Calculated properties

With DFT (PBEsol), we obtain for MgZn2S3 [I-4m2] a birefringence (ne − no) of -0.034.

Calculations on Sr4H4BrCl3 [I4mm] with DFT (PBEsol) yield a birefringence (ne − no) of 0.003.

With DFT-LDA, we obtain for α-caesium chloride (P = 6 GPa) a birefringence (ne − no) of 0.000.

Calculations on zinc blende lithium iodide [F-43m] with DFT (PBEsol) yield a birefringence (ne − no) of 0.000.